At the DD-r²SCANH level, As$_{5}$BGa$_{4}$ (space group I$\bar{4}$m2) shows a calculated band gap E$_{g}$ of 1.2 eV.

According to PBEsol, quaternary Heusler CoMnNiSn (remark: without LO-TO splitting) has an ω$_{max}$(Γ) of 235 cm^-1.

At the LDA level, SnMoTe4 (space group Cm) shows an incompressibility of 45 GPa.

According to vdW-DF-C09, BaSi$_{2}$ (barium disilicide) (space group P6/mmm) has an average DOS within approximately ±0.2 eV of the Fermi level of 0.611 states/eV per atom, a ⟨v$_{F}$⟩ of 5.416 10⁵ m/s and an energy relative to the P$\bar{3}$m1 phase of 30.79 meV/atom.

At the r2SCAN level, MgCeSn (space group I4/mmm) (remark: without LO-TO splitting) shows an ω$_{max}$(Γ) of 237 cm^-1.

According to PBEsol, CdCuSr$_{2}$ (space group R3m) has an average volume per atom of 34 Å3/atom.

According to rev-vdW-DF2, AgInSnTe3Se (space group #1) has an average volume per atom of 34 Å3/atom.

According to WC, CoScZnZr (space group P4mm) ([001]–[100] shear strain: +4.5%) has a net magnetic moment μ of 0.1 μB/atom.